trigonal antimony triiodide | HSE06 | computed smallest direct gap: 2.64 eV [experimental value: band gap 2.2 eV]
orthorhombic BiSbS3 (#62) | HSE06 | computed smallest direct gap: 1.79 eV